Computed values

Calculations on orthorhombic Zr₃NiO in Cmcm, orthorhombic with DFT (r2SCAN) yield a D(E) averaged from about 0.2 eV below to about 0.2 eV above EF of 0.658 states/eV per atom.

With DFT (LDA), we obtain for Ni2Si in Fm-3m a D(E) averaged from about 0.2 eV below to about 0.2 eV above EF of 0.661 states/eV per atom and an average Fermi velocity of 4.439 10⁵ m/s.

With DFT (r2SCAN), we obtain for orthorhombic HfAl₅ in Cmmm, orthorhombic (under uniaxial strain of -1% in the [001] direction) a D(E) averaged from about 0.2 eV below to about 0.2 eV above EF of 0.508 states/eV per atom, a strain energy per atom of 0.346 meV atom⁻¹ and a uniaxial stress (+ tensile, − compressive) of -1.025 GPa.

Calculations on rhombohedral CoAl₄ in R3̄m, rhombohedral with HISS yield a D(E) averaged from about 0.2 eV below to about 0.2 eV above EF of 0.256 states/eV per atom, a DOS spin polarization near EF of -7.25 % and a maximum site-projected spin moment of 1.742 Bohr magnetons.

Calculations on ScRhNiZn in F-43m with mBEEF (remark: doubtful: the average over energy may be far from the value at the Fermi level itself, and can even change the other way) yield a D(E) averaged from about 0.2 eV below to about 0.2 eV above EF of 0.508 states/eV per atom.

With r2SCAN+D3(BJ)+SOC, we obtain for orthorhombic W₅Ag in Cmmm, orthorhombic (biaxially strained by +2% in the (001) plane, cell otherwise fixed) a D(E) averaged from about 0.2 eV below to about 0.2 eV above EF of 0.720 states/eV per atom, a strain energy per atom of 24.49 meV atom⁻¹ and a mean in-plane stress (negative in compression) of 11.61 GPa.

Calculations on orthorhombic WMoRuPt in Ama2, orthorhombic with HSEsol+SOC yield a D(E) averaged from about 0.2 eV below to about 0.2 eV above EF of 0.374 states/eV per atom.

Calculations on TiNiIn in P63/mmc (on the lattice of TiPtIn) with DFT (r2SCAN) yield a D(E) averaged from about 0.2 eV below to about 0.2 eV above EF of 0.732 states/eV per atom, a DOS spin polarization near EF of 28.16 %, a maximum site-projected spin moment of 0.699 Bohr magnetons, a direction-averaged Drude plasma frequency of 3.651 eV, an intraband plasma energy for polarisation parallel to the basal plane of 2.680 eV and an unscreened plasma frequency along c of 5.061 eV.

Calculations on rhombohedral YNiAuZn in R3m, rhombohedral (biaxially strained by +2.25% in the (0001) plane, cell otherwise fixed) with hybrid DFT (HSE06) yield a D(E) averaged from about 0.2 eV below to about 0.2 eV above EF of 0.470 states/eV per atom, an average Fermi velocity of 6.578 10⁵ m/s, a strain energy per atom of 12.69 meV atom⁻¹ and a mean in-plane stress (negative in compression) of 4.591 GPa.

Calculations on Sr2LiSi in Amm2 with LAK yield a D(E) averaged from about 0.2 eV below to about 0.2 eV above EF of 0.738 states/eV per atom and an average Fermi velocity of 2.666 10⁵ m/s.

Calculations on cubic RuCuGa₂ in Fm3̄m, cubic with SCAN yield a D(E) averaged from about 0.2 eV below to about 0.2 eV above EF of 0.422 states/eV per atom and an average Fermi velocity of 6.891 10⁵ m/s.

With LDA (VWN), we obtain for tetragonal FeSb₂ (iron diantimonide) in I4/mcm, tetragonal a D(E) averaged from about 0.2 eV below to about 0.2 eV above EF of 0.971 states/eV per atom, a DOS spin polarization near EF of -46.06 % and a maximum site-projected spin moment of 2.258 Bohr magnetons.